| Crystal | Symmetry | Method | Distance to the next valence band [eV] |
|---|---|---|---|
| Rb$_{3}$PmHo$_{2}$Se$_{6}$ | C2/m | r²SCAN+rVV10 | 0.00 |